{"formula": "non-crystalline In–Ga–Zn oxide with [In]:[Ga]:[Zn] = 2:1:1", "case": "H atom (neighbours Zn at 1.74 Å (which has 3 O), In at 1.94 Å (4 O), In at 2.41 Å (4 O); nearest O at 2.76 and 2.91 Å) at an O vacancy holding one H (charge +1; as H on metal; the missing O was bonded to 3 In and 1 Zn; nearest metals Zn at 1.9 Å, In at 2.1 Å, In at 2.5 Å, In at 2.6 Å and Zn at 3.5 Å)", "xc": "HSE06 on r2SCAN geometries", "remark": "such values missed their lab check, which had only other elements; a learned potential made the glass", "C_Q(²H) [MHz]": 0.036, "electric-field-gradient (EFG) asymmetry η": 0.61}
{"formula": "non-crystalline In–Ga–Zn oxide with [In]:[Ga]:[Zn] = 2:1:2", "case": "H atom (neighbours In at 1.75 Å (which has 4 O); nearest O at 2.89 and 2.96 Å) at an O vacancy holding one H (charge +1; as H on metal; the missing O was bonded to 2 In and 2 Zn; nearest metals In at 2.1 Å, In at 2.3 Å, Zn at 2.5 Å, Zn at 3.1 Å and In at 3.7 Å)", "xc": "r²SCAN", "remark": "such values missed their lab check, which had only other elements; a learned potential made the glass", "C_Q(²H) [MHz]": 0.057, "electric-field-gradient (EFG) asymmetry η": 0.06}
{"formula": "InGaZnO₄ (amorphous)", "case": "H atom (neighbours Ga at 1.70 Å (which has 4 O), In at 2.00 Å (4 O); nearest O at 2.57 and 2.75 Å) at an O vacancy holding one H (charge +1; as H on metal; the missing O was bonded to 2 In and 1 Ga; nearest metals Ga at 1.9 Å, In at 2.1 Å, In at 2.7 Å, In at 3.5 Å and In at 3.6 Å)", "xc": "HSE06 on r2SCAN geometries", "remark": "such values missed their lab check, which had only other elements; a learned potential made the glass", "C_Q(²H) [MHz]": 0.045, "electric-field-gradient (EFG) asymmetry η": 0.68}
{"formula": "non-crystalline In–Ga–Zn oxide with [In]:[Ga]:[Zn] = 1:1:2", "case": "H atom (of a hydroxyl; nearest O at 0.988 and 1.95 Å; its O has Zn at 2.03 Å (which has 4 O), Zn at 2.07 Å (4 O), In at 2.27 Å (6 O)) at interstitial H (charge +1; as a hydroxyl; nearest metals Zn at 2.2 Å, Zn at 2.5 Å, Zn at 2.5 Å, In at 2.7 Å and Zn at 3.1 Å)", "xc": "r²SCAN", "remark": "such values missed their lab check, which had only other elements; a learned potential made the glass", "C_Q(²H) [MHz]": 0.231, "electric-field-gradient (EFG) asymmetry η": 0.03}
{"formula": "non-crystalline In-Zn oxide of metal composition In:Zn = 1:2", "case": "H atom (of a hydroxyl; nearest O at 0.976 and 1.74 Å; its O has Zn at 1.94 Å (which has 4 O), In at 2.33 Å (4 O), In at 2.47 Å (7 O)) at interstitial H (charge -1; as a hydroxyl; nearest metals Zn at 2.4 Å, Zn at 2.5 Å, In at 2.6 Å, In at 2.6 Å and In at 2.8 Å)", "xc": "HSE06 on r2SCAN geometries", "remark": "such values missed their lab check, which had only other elements; a learned potential made the glass; it may ionize in a larger cell; metals trap two of the electrons, and in HSE06 such forms are almost never as stable as charge +1; includes a lasting rearrangement of the glass", "C_Q(²H) [MHz]": 0.248, "electric-field-gradient (EFG) asymmetry η": 0.06}
{"formula": "non-crystalline In–Ga–Zn oxide with [In]:[Ga]:[Zn] = 4:1:1", "case": "H atom (of a hydroxyl; nearest O at 1.007 and 1.61 Å; its O has Ga at 1.85 Å (which has 4 O), In at 2.16 Å (4 O)) at an O vacancy holding two H (charge +2; as one H on metal and a hydroxyl; the missing O was bonded to 2 In, 1 Ga and 1 Zn; nearest metals In at 1.6 Å, Ga at 2.4 Å, In at 2.5 Å, Zn at 2.8 Å and In at 3.7 Å)", "xc": "HSE06 on r2SCAN geometries", "remark": "such values missed their lab check, which had only other elements; a learned potential made the glass", "C_Q(²H) [MHz]": 0.179, "electric-field-gradient (EFG) asymmetry η": 0.14}
{"formula": "non-crystalline In–Ga–Zn oxide with [In]:[Ga]:[Zn] = 1:2:1", "case": "H atom (of a hydroxyl; nearest O at 0.973 and 2.09 Å; its O has Zn at 2.03 Å (which has 4 O), In at 2.14 Å (6 O), In at 2.44 Å (6 O)) at interstitial H (charge +1; as a hydroxyl; nearest metals Zn at 2.4 Å, In at 2.6 Å, In at 2.6 Å, Ga at 2.9 Å and Ga at 3.0 Å)", "xc": "HSE06 on r2SCAN geometries", "remark": "such values missed their lab check, which had only other elements; a learned potential made the glass", "C_Q(²H) [MHz]": 0.276, "electric-field-gradient (EFG) asymmetry η": 0.07}
{"formula": "non-crystalline In–Ga–Zn oxide with [In]:[Ga]:[Zn] = 3:2:1", "case": "H atom (of a hydroxyl; nearest O at 0.973 and 2.28 Å; its O has Ga at 2.02 Å (which has 5 O), Zn at 2.19 Å (5 O), In at 2.34 Å (4 O)) at interstitial H (charge -1; as a hydroxyl; nearest metals Zn at 2.6 Å, Ga at 2.6 Å, In at 2.8 Å, Ga at 2.9 Å and Zn at 3.3 Å)", "xc": "r²SCAN", "remark": "such values missed their lab check, which had only other elements; a learned potential made the glass; metals trap two of the electrons, and in HSE06 such forms are almost never as stable as charge +1; includes a lasting rearrangement of the glass", "C_Q(²H) [MHz]": 0.278, "electric-field-gradient (EFG) asymmetry η": 0.01}
{"formula": "non-crystalline In–Ga–Zn oxide with [In]:[Ga]:[Zn] = 5:1:3", "case": "H atom (of a hydroxyl; nearest O at 1.002 and 1.69 Å; its O has In at 2.09 Å (which has 6 O), In at 2.15 Å (6 O)) at interstitial H (charge +1; as a hydroxyl; nearest metals In at 2.5 Å, In at 2.5 Å, In at 3.0 Å, In at 3.0 Å and In at 3.0 Å)", "xc": "LAK on r2SCAN geometries", "remark": "such values missed their lab check, which had only other elements; a learned potential made the glass", "C_Q(²H) [MHz]": 0.188, "electric-field-gradient (EFG) asymmetry η": 0.13}
{"formula": "non-crystalline In–Ga–Zn oxide with [In]:[Ga]:[Zn] = 1:1:4", "case": "H atom (of a hydroxyl; nearest O at 1.011 and 1.57 Å; its O has Zn at 2.01 Å (which has 4 O), Zn at 2.12 Å (4 O), In at 2.14 Å (5 O)) at interstitial H (charge +1; as a hydroxyl; nearest metals Zn at 2.3 Å, Zn at 2.4 Å, Zn at 2.4 Å, In at 2.5 Å and Zn at 2.6 Å)", "xc": "r²SCAN", "remark": "such values missed their lab check, which had only other elements; a learned potential made the glass; includes a lasting rearrangement of the glass", "C_Q(²H) [MHz]": 0.165, "electric-field-gradient (EFG) asymmetry η": 0.06}
{"formula": "non-crystalline In–Ga–Zn oxide with [In]:[Ga]:[Zn] = 4:2:3", "case": "H atom (neighbours In at 1.88 Å (which has 5 O), Ga at 1.97 Å (4 O), Ga at 2.06 Å (4 O); nearest O at 2.43 and 2.44 Å) at interstitial H (charge -1; as H on metal; nearest metals In at 1.9 Å, Ga at 2.0 Å, Ga at 2.1 Å, Ga at 2.8 Å and Zn at 3.4 Å)", "xc": "LAK on r2SCAN geometries", "remark": "such values missed their lab check, which had only other elements; a learned potential made the glass; usually not the lowest form at this charge", "C_Q(²H) [MHz]": -0.038, "electric-field-gradient (EFG) asymmetry η": 0.48}
{"formula": "amorphous In-Ga oxide (In:Ga = 3:1)", "case": "H atom (of a hydroxyl; nearest O at 0.987 and 1.84 Å; its O has In at 2.12 Å (which has 5 O), In at 2.28 Å (6 O), In at 2.30 Å (6 O)) at interstitial H (charge +1; as a hydroxyl; nearest metals In at 2.4 Å, Ga at 2.7 Å, In at 2.7 Å, In at 2.8 Å and In at 2.9 Å)", "xc": "r²SCAN", "remark": "such values missed their lab check, which had only other elements; a learned potential made the glass", "C_Q(²H) [MHz]": 0.231, "electric-field-gradient (EFG) asymmetry η": 0.03}